{"compound": "Al₃Hf₂", "space_group": "Fdd2, #43", "method": "HSE06", "average DOS within approximately ±0.4 eV of the Fermi level [states/eV per atom]": 0.378}
{"compound": "Au₂InSb", "space_group": "Amm2, #38", "method": "LDA", "average DOS within approximately ±0.4 eV of the Fermi level [states/eV per atom]": 0.391}
{"compound": "HfTiCN", "space_group": "C2/m, #12", "method": "r²SCAN", "average DOS within approximately ±0.4 eV of the Fermi level [states/eV per atom]": 0.295}
{"compound": "Mo₂Ti₂GeSi", "space_group": "P4mm, #99", "method": "PBEsol", "average DOS within approximately ±0.4 eV of the Fermi level [states/eV per atom]": 0.853}
{"compound": "CdCrHf₂", "space_group": "P4/mmm, #123", "method": "PBEsol", "average DOS within approximately ±0.4 eV of the Fermi level [states/eV per atom]": 0.984, "G_H [GPa]": 45.65, "isotropic Young's modulus in the Voigt–Reuss–Hill (VRH) scheme [GPa]": 121.9, "C11 [GPa]": 208.1, "C12 [GPa]": 84.49, "C13 [GPa]": 102.7}
{"compound": "Ti₄PtRh₂", "space_group": "R-3m, #166", "method": "HSE06", "average DOS within approximately ±0.4 eV of the Fermi level [states/eV per atom]": 0.762}
{"compound": "AlFe₂Ti", "space_group": "P4/mmm, #123", "method": "r²SCAN", "average DOS within approximately ±0.4 eV of the Fermi level [states/eV per atom]": 0.890, "spin polarization near the Fermi level [%]": -63.12, "largest single-site spin moment (m_max) [μB]": 0.527}
{"compound": "Ru2CuAl2", "space_group": "I4mm", "method": "PBEsol", "average DOS within approximately ±0.4 eV of the Fermi level [states/eV per atom]": 0.879}
{"compound": "InNb₂TiMg₂", "space_group": "Cm, #8", "system": "2/2 SL", "method": "PBEsol", "average DOS within approximately ±0.4 eV of the Fermi level [states/eV per atom]": 0.834}
{"compound": "In₂AuAg", "space_group": "P2₁/c, #14", "system": "2/2 SL", "method": "HSE12s+SOC", "average DOS within approximately ±0.4 eV of the Fermi level [states/eV per atom]": 0.287}
{"compound": "In₄AuAg", "space_group": "P-3m1, #164", "system": "4/4 SL", "method": "PBEsol", "average DOS within approximately ±0.4 eV of the Fermi level [states/eV per atom]": 0.317}
{"compound": "Cd₃CoMg₂", "space_group": "R-3m, #166", "method": "PBEsol", "average DOS within approximately ±0.4 eV of the Fermi level [states/eV per atom]": 0.660, "spin polarization near the Fermi level [%]": -34.22, "highest zone-center phonon frequency of the computed cell [1/cm]": 264.1, "largest single-site spin moment (m_max) [μB]": 0.864}
{"compound": "LiNi₃", "space_group": "Pm-3m, #221", "method": "LAK", "average DOS within approximately ±0.4 eV of the Fermi level [states/eV per atom]": 0.737, "spin polarization near the Fermi level [%]": -69.61, "largest single-site spin moment (m_max) [μB]": 0.629}
{"compound": "Fe2CuCo2NiCd2", "space_group": "P-4m2", "method": "MGGAC", "average DOS within approximately ±0.4 eV of the Fermi level [states/eV per atom]": 0.490, "spin polarization near the Fermi level [%]": -43.23, "largest single-site spin moment (m_max) [μB]": 3.089}
{"compound": "La₄GePTe₂", "space_group": "Cmmm, #65", "method": "HSE06", "average DOS within approximately ±0.4 eV of the Fermi level [states/eV per atom]": 0.262}
{"compound": "V5Pt", "space_group": "Cmmm", "method": "LDA (VWN)", "average DOS within approximately ±0.4 eV of the Fermi level [states/eV per atom]": 0.916}
{"compound": "NbMoW6", "space_group": "Pmmm", "system": "1 + 1 superlattice", "method": "r2SCAN+rVV10+SOC", "average DOS within approximately ±0.4 eV of the Fermi level [states/eV per atom]": 0.401}
{"compound": "GaCuSrN", "space_group": "P4/nmm, #129", "method": "r²SCAN", "average DOS within approximately ±0.4 eV of the Fermi level [states/eV per atom]": 0.307}
{"compound": "L11 PtCu", "space_group": "R-3m", "method": "mBEEF", "average DOS within approximately ±0.4 eV of the Fermi level [states/eV per atom]": 0.513}
{"compound": "ZrHfGe₂", "space_group": "Pmc2₁, #26", "system": "2/2 SL", "method": "r2SCAN+D3(BJ)", "average DOS within approximately ±0.4 eV of the Fermi level [states/eV per atom]": 0.272}
{"compound": "Ta2WTi", "space_group": "P4/mmm", "method": "MS-B86bl", "average DOS within approximately ±0.4 eV of the Fermi level [states/eV per atom]": 1.304}
{"compound": "WPtSe₄", "space_group": "R-3m, #166", "system": "2/2 SL", "method": "LDA", "average DOS within approximately ±0.4 eV of the Fermi level [states/eV per atom]": 0.347}
{"compound": "Sc₃C", "space_group": "R-3m, #166", "method": "AM05", "average DOS within approximately ±0.4 eV of the Fermi level [states/eV per atom]": 1.160}
{"compound": "Mo₂Ta", "space_group": "Fd-3m, #227", "method": "HISS", "average DOS within approximately ±0.4 eV of the Fermi level [states/eV per atom]": 0.625}